According to r2SCAN+U+rVV10, Rb2CoCl5 in P2/m, No. 10 has a volume of 29 A^3/atom.

According to DFT-r2SCAN, Na3LiTeO5 in P-1, No. 2 has a volume of 12 A^3/atom.

At the DFT-r2SCAN level, Ce4AmN5 in I4/mmm shows a volume of 16 A^3/atom.

According to DFT-r2SCAN, NaLiTeS3 in P21/m has a volume of 22 A^3/atom.

According to r2SCAN+rVV10, Na4USe5 in I4/m has a volume of 25 A^3/atom.

According to DFT-r2SCAN, Cs3AgCd2F9 in P-3m1, No. 164 has a volume of 18 A^3/atom.

According to r2SCAN+rVV10, Rb3CuHg2Cl8 in P-3m1, No. 164 has a volume of 29 A^3/atom.

According to DFT-r2SCAN, MnNi4Al in C2/m, No. 12 has a volume of 11 A^3/atom.